band alignment in G0W0 (on r²SCAN's bands) gives the cubic sodium hexafluorophosphate (100) surface (Fm-3m) a G0W0 ionization potential of the most stable surface of 13.54 eV and a depth of the G0W0 conduction band minimum below the vacuum level at the most stable surface of -0.07 eV. r²SCAN+rVV10 gives P4O6 (P21/m) a formation energy per atom of -1.6 eV atom⁻¹. Experiment gives it a formation enthalpy of -1640.1 kJ/mol (298 K). a search for surface states (r²SCAN) gives alpha-strontium metatantalate a computed Eg(surface, semilocal) of 3.32 eV. HSE06 gives LiSrBi (Pnma) a computed smallest direct band-gap energy Eg,dir of 1.08 eV and a computed Eg^SOC of 0.51 eV. r2SCAN predicts that orthorhombic AuCu₃In (Pnma) has a bulk elastic modulus of 124 GPa. r²SCAN+U predicts that monoclinic Ca₂FeO₆Te (P2₁/c) has a ΔG_OH* of 0.99 eV, an OER overpotential of 0.89 V, a free energy change from *OH to *O of 2.12 eV and an unsigned offset of the step free energy ΔG(OH → O) from 1.6 eV of 0.52 eV. PBEsol gives orthorhombic GaHf₂₃N₁₂ (Pmm2) a formation energy per atom of -1.3 eV atom⁻¹. r2SCAN gives Li3NiGa (R3m) a magnetization M of 0.0 μB/atom. r²SCAN+rVV10 gives monoclinic HfO₆Ti₂ (C2/m) a modulus of elasticity in shear of 77 GPa and an elastic modulus (E) of 201 GPa. r²SCAN, Reuss's bound at 300 K predicts that monoclinic indium niobate (P2/c) has a BR (300 K, r2SCAN) of 177.4 GPa. Experimentally, InNbO4 (P2/c) has a bulk modulus of 179 GPa (wolframite). r²SCAN+rVV10 predicts that alpha-sodium hydroxide has a magnetization M of 0.0 μB/atom. r2SCAN gives Ba2Sc2O5 (Ima2) a mass per unit volume of 5.03 g/cm3, an energy above the convex hull of competing phases of 33 meV atom⁻¹ and a cohesive energy of the solid of 6.33 eV atom⁻¹.